{"formula": "Zr-doped 2H-MoS2 (P63/mmc) with 4.17% of Mo sites substituted (7.7×10²⁰ cm⁻³)", "case": "bulk layered compound, periodic impurities in the neutral charge state, lattice vectors from r2SCAN+rVV10 before doping, SOC off", "xc": "HSE06 on r²SCAN+rVV10 geometries", "remark": "not checked against measurements; the valence band edge is ill-defined", "calculated centre of gravity of the impurity band in the band gap above the top of the valence band [eV]": 0.06, "calculated lower edge of the in-gap impurity band relative to the VBM [eV]": -0.02, "calculated top of the impurity band in the band gap, measured from the valence band maximum [eV]": 0.26, "electron occupancy of the impurity band in the bandgap [%]": 0.0, "Zr contribution to the impurity band in the band gap [%]": 10, "contribution of the atoms neighboring Zr to the in-gap impurity band [%]": 13}
{"formula": "heavily doped Si (Fd-3m) with O substituting for 1.56% of the host atoms (7.7×10²⁰ cm⁻³)", "case": "neutral dopant superlattice, r2SCAN cell parameters of the undoped host, mm2 (C_2v) symmetry at the dopant, SOC excluded", "xc": "HSE06 on r²SCAN geometries", "remark": "not checked against measurements", "calculated centre of gravity of the impurity band in the band gap above the top of the valence band [eV]": 0.98, "calculated lower edge of the in-gap impurity band relative to the VBM [eV]": 0.79, "calculated top of the impurity band in the band gap, measured from the valence band maximum [eV]": 1.18, "electron occupancy of the impurity band in the bandgap [%]": 0.0, "O contribution to the impurity band in the band gap [%]": 2, "contribution of the atoms neighboring O to the in-gap impurity band [%]": 48}
{"formula": "SiGe:O (F-43m, N_O = 7.3×10²⁰ cm⁻³, 3.12% of Ge sites)", "case": "ordered alloy, periodic array of neutral dopants, at the undoped r2SCAN lattice, site symmetry mm2, no spin-orbit coupling", "xc": "r2SCAN", "remark": "not checked against measurements", "calculated centre of gravity of the impurity band in the band gap above the top of the valence band [eV]": 0.50, "calculated lower edge of the in-gap impurity band relative to the VBM [eV]": 0.26, "calculated top of the impurity band in the band gap, measured from the valence band maximum [eV]": 0.77, "electron occupancy of the impurity band in the bandgap [%]": 0.0, "O contribution to the impurity band in the band gap [%]": 2, "contribution of the atoms neighboring O to the in-gap impurity band [%]": 40}